Simulation summary

Q: What does PBEsol give for Th at the Σ3 (111)[1-10] symmetric tilt grain boundary in fcc Ir (one solute atom per 0.77 nm²) (remark: the same calculation in r2SCAN missed its lab check)?
A: The segregation energy from a substitutional site in bulk Ir (negative if bound) (most stable site) is -0.21 eV.

Task: estimate the r2SCAN result for Cl at the coincidence interface of Ir(111) with N-terminated wurtzite AlN(000-1) (one solute atom per 0.77 nm², matched at 4:3 surface cells, rotated by 30°, AlN strained by 1% and 1%) (remark: not checked against measurements; an idealized interface, with no sites tried inside the AlN).
Answer: segregation energy from a substitutional site in bulk Ir (negative if bound) (most stable site) -2.88 eV